Simulation summary

NH2NH adsorbed on the Ru(10-15) surface with 1.8 preadsorbed Cp ligands per nm² (1.69 nm² cell) was studied in r2SCAN+rVV10//rev-vdW-DF2 (remark: the same calculation in rev-vdW-DF2 missed its lab check on clean surfaces), where its formation energy w.r.t. NH3(g) + H2(g) equals 0.23 eV.

Within binary-encounter-Bethe (BEB) theory on G0W0 levels//ωB97X-D3(BJ), gaseous LaH3 (name: lanthanum trihydride) (remark: not checked against measurements) is found to have a total electron ionization cross section at 10 eV of 0.593 Å², a total electron ionization cross section at 12 eV of 2.08 Å², a total electron ionization cross section at 15 eV of 3.91 Å², a total electron ionization cross section at 20 eV of 5.90 Å², a total electron ionization cross section at 30 eV of 7.73 Å² and a total electron ionization cross section at 50 eV of 8.69 Å².

Within r²SCAN, Cr migration by the vacancy mechanism in Ru2Al3 (I4/mmm) (on Ru's site, paired with a vacancy of Ru) (remark: this method missed its lab check; an upper bound) is found to have an extrinsic diffusion activation energy (fixed vacancy concentration) of 3.08 eV.

Within HSE06, a hafnium dopant on a gallium site (Hf_{Ga}) in cubic gallium phosphide (charge 0, spin 1/2, about D2 symmetry, nucleus: Ga with 4 P at 2.35 to 2.36 Å, 3.9 Å from the atom with the most spin, mean of 4 alike, the higher in isotropic coupling's size of 2 such) (remark: the isotropic part lacks core polarization) is found to have a gallium-69 hyperfine parameter along the principal axis of weakest coupling of 97.4 MHz, a gallium-69 hyperfine parameter along the principal axis of second-strongest coupling of 97.5 MHz and a largest-magnitude principal value of the ⁶⁹Ga hyperfine tensor of 103 MHz.

Within r2SCAN+rVV10, one triplet O2 molecule in a-Al2O3 (at one cell's lowest site, centred 1.65 Å from the nearest atom of the undisturbed glass, closest contact O to Al 2.55 Å, at rest) (remark: a learned potential made the glass; bonds of the glass change; the search can miss sites where the gas takes an electron or reacts) is found to have a net Bader charge on the molecule of -0.13 e, a molecular spin population as a fraction of that of the isolated molecule of 0.95, a separation of the bonded atoms in the molecule of 1.229 angstrom, a maximum atomic displacement of the glass of 1.46 angstrom, an E_strain (glass) of 0.32 eV and a residual strain energy after gas removal of 0.27 eV.

Within HSE06 on r2SCAN+rVV10 geometries, tetragonal (P42/nmc) HfO2 with Si on 3.12% of the cation sites and Ti on 3.12% of the cation sites (stress-free, one quasi-random Hf30SiTiO64 cell) (remark: not checked against measurements; the tetragonal cell is distorted, and is tetragonal only on average) is found to have a calculated E_g (counting any defect levels) of 5.1 eV.

One N2 molecule in amorphous As2Se3 (at one cell's lowest site, centred 2.93 Å from the nearest atom of the undisturbed glass, closest contact N to Se 3.33 Å) was studied in PBE0-D3(BJ) on r2SCAN+rVV10 geometries (remark: not checked against measurements; a learned potential made the glass), where its dissolution energy (referenced to the free gas, negative if favorable) equals -0.23 eV.

A C atom (bonded to H and 2 C; C-C 1.36 to 1.48 Å) of intact adsorbed Pt(MeCp)Me3 on bare Ge(100) in the p(2×2) buckled-dimer reconstruction (coverage 0.78 per nm²) was studied in r2SCAN ΔSCF on r2SCAN+rVV10 geometries (remark: its lab check passed, but had no case like this; partly dissociated, with a bond stretched by over 18%; at best metastable, as a reacted form is lower; less sure, as electrons probably drifted into a level that the hole pulls down), where its binding energy E_b of the carbon 1s level with respect to the vacuum level of the surface without adsorbates (calibrated to one measured line) equals 288.84 eV.

Within PBEsol, C diffusion along the coincidence-site-lattice interface between Ru(0001) and Ti-terminated TiN(111) (matched at 16:13 surface cells, rotated by 13.9°, TiN strained by 0.3% and 0.3%) (remark: the same calculation in r2SCAN missed its lab check; an idealized interface) is found to have a segregation energy relative to the most stable site in bulk Ru (negative = favourable) of -1.97 eV.

Re at the Σ3 (111)[1-10] symmetric tilt grain boundary in fcc Cu (one solute atom per 0.66 nm²) was studied in r²SCAN (remark: not checked against measurements), where its free-surface segregation energy, ΔE_seg^FS, relative to substitutional solute in bulk Cu, for the lowest-energy site on either fracture surface (negative = segregation favored) equals 0.09 eV.

Within ωB97M-V/SMD//B3LYP-D4, Sc–O bond cleavage in Sc(OH)2(H2O)-OSc(OH)2(H2O) (a cluster model of Sc2O3) by HF together with H3O⁺ in aqueous solution (3 further explicit waters, etchant at 1 mol/L, its parts already together, a path on which the metal first binds the new group) (remark: this method missed its lab check; the metal has fewer neighbors than in many solids, so may react far more easily than its film; the metal may hold too few waters; ωB97M-V's barriers on metals are below measured ones; forms with a further bridge, which can be much lower, were left out) is found to have an electronic part (gas phase) of the Gibbs activation barrier at 25 °C of 126.9 kJ/mol, a continuum solvation contribution to the Gibbs energy of activation at 25 °C of -67.7 kJ/mol, a zero-point energy contribution to the Gibbs free energy of activation at 25 °C of -8.0 kJ/mol, a finite-temperature enthalpy correction to the Gibbs free energy barrier (without ZPVE) at 25 °C of 2.8 kJ/mol and a contribution of the entropy of activation to ΔG‡ at 25 °C (−TΔS‡) of -6.6 kJ/mol.

Within PBE0-D3(BJ)//ωB97X-D3(BJ), the gas-phase abstraction W((CH3)3CN)2(N(CH3)2)2 + OH → W(CH3C(CH2)(CH3)N)((CH3)3CN)(N(CH3)2)2 + H2O (remark: the same calculation in ωB97M-V missed its lab check on transition metals' reaction enthalpies) is found to have an enthalpy of reaction at 298 K of -63.2 kJ/mol.

Within r2SCAN with HSE06 band edges, a gallium dopant on a niobium site (Ga_{Nb}) in B-niobium pentoxide (No. 15) (remark: the host's gap is unsure; the carriers probably lie mostly on the host's atoms) is found to have a (0/−2) charge transition level above the VBM of 1.27 eV and a (0/−2) charge transition level below the CBM of 2.79 eV.

Within HSE06-D3//r2SCAN+rVV10, CH4 adsorbed on fluorinated monoclinic ZrO2(001), with 7.5 bridging F per nm² (coverage 0.93 per nm², intact) (remark: not checked against measurements) is found to have an E_slab+ads − E_slab − E_ads,free of -0.28 eV.

Within RPBE on r2SCAN geometries, Pd solute in niobium nitride (No. 187) (rich limits set by the pure elements or spontaneous vacancies, ignoring other compounds) (remark: not checked against measurements) is found to have a Nb-rich equilibrium activation enthalpy of interstitial diffusion, with its most stable site as the zero of energy of 8.74 eV and a N-rich equilibrium activation enthalpy of interstitial diffusion, with its most stable site as the zero of energy of 10.65 eV.

The ligand transfer Cl* + BBr3 → Br* + BClBr2, which hands Br to a top Mg atom (originally bonded to 5 Cl) on MgCl2(10-14) (1.56 nm² cell) was studied in r2SCAN+rVV10, where its length of the newly formed Br-Mg bond in the product equals 2.54 angstrom.

FE PbZr0.5Ti0.5O3 (tetragonal, P4mm, (001) orientation) between the Ir-terminated faces of two IrAl(001) electrodes shorted together (17 cation planes thick, ending in (Zr,Ti)O2, ordered alloy, CsCl-type IrAl strained to fit the film, abrupt single-domain model, planes counted from the interface that the polarization points away from) was studied in r2SCAN+rVV10 (remark: not checked against measurements; the electrode is strained by up to 5.7%), where its polar cation–anion off-centring along the film normal in cation layer 13 equals 0.31 angstrom, its polar cation–anion off-centring along the film normal in cation layer 14 equals 0.42 angstrom, its polar cation–anion off-centring along the film normal in cation layer 15 equals 0.31 angstrom, its polar cation–anion off-centring along the film normal in cation layer 16 equals 0.37 angstrom and its polar cation–anion off-centring along the film normal in cation layer 17 equals 0.32 angstrom.

A palladium dopant on a bismuth site (Pd_{Bi}) in tellurobismuthite (bismuth telluride) was studied in r2SCAN+rVV10 (remark: this charge state isn't settled), where its QTAIM charge of the Pd atom with the defect in the +1 charge state equals -0.01 e and its QTAIM charge of the Pd atom with the defect in the -1 charge state equals -0.05 e.

Within r2SCAN+rVV10//rev-vdW-DF2, the reaction Ni(iPr-amd)2* → Ni(iPr-amd)* + iPr-amd* on Al/Ni-terminated NiAl(110) precovered with 3.0 C2H5 per nm² (1.64 nm² cell, iPr-amd: N,N'-diisopropylacetamidinate) (remark: the same calculation in rev-vdW-DF2 missed its lab check on clean surfaces' barriers; the surface itself rearranges; DFT didn't follow the whole path) is found to have an activation energy from the adsorbed reactant of 0.76 eV.

Within PBEsol on HSE06 geometries, Al on Hf's site next to Sc on Hf's site in HfO2 (Pca21) (charge -1, spin 1/2, about C1 symmetry, nucleus: Hf with 7 O at 2.03 to 2.29 Å, 2.29 Å from the atom with the most spin) (remark: this charge is never the stable one; the electron may be partly the host's own; the isotropic part lacks core polarization) is found to have an isotropic hyperfine coupling constant of ¹⁷⁷Hf of -7.37 MHz and a ¹⁷⁷Hf anisotropic hyperfine parameter b (A∥ = a + 2b) of -0.18 MHz.

[Ca(H3SiO4)(H2O)6]⁺(aq) = [Ca(H2SiO4)(H2O)6](aq) + H⁺(aq) (ligand, in any protonation state: silicate) was studied in PBE0-D3(BJ)/SMD//B3LYP-D4 with no outer waters and a literature proton hydration energy (remark: the same calculation in ωB97M-V/SMD missed its lab check; the method's mean absolute error on like measurements is 4.1 log units), where its −log K_a at 25 °C equals 15.0.

Within r2SCAN with HSE06 band edges, a carbon dopant on an aluminum site (C_{Al}) in InAlP2 (No. 115) (remark: such peaks were too low in GaN; this method missed its lab check on levels) is found to have an emission peak energy for radiative hole capture in charge state 0 of 0.63 eV.

Within LAK on r2SCAN geometries, a Ga atom (bonded to 4 O; 3.82 Å from the defect) at an O vacancy holding one H (charge -1; as H on metal; the missing O was bonded to 1 In and 2 Ga; nearest metals Ga at 1.3 Å, Ga at 2.0 Å, In at 2.2 Å, Ga at 3.5 Å and Ga at 3.6 Å) in amorphous In-Ga oxide (In:Ga = 1:5) (remark: such values missed their lab check; a learned potential made the glass; metals trap two of the electrons, and in HSE06 such forms are almost never as stable as charge +1) is found to have a ⁷¹Ga NMR quadrupolar coupling parameter C_Q of 15.6 MHz.

atomic N on CO-precovered Rh(111) (9.9 CO/nm²) (1.01 nm² cell) was studied in rev-vdW-DF2 (remark: this method missed its lab check on clean surfaces), where its formation energy w.r.t. NH3(g) + H2(g) equals 1.08 eV and its change in adsorbate binding energy from the clean surface (positive = weakened, negative = strengthened) equals 0.73 eV.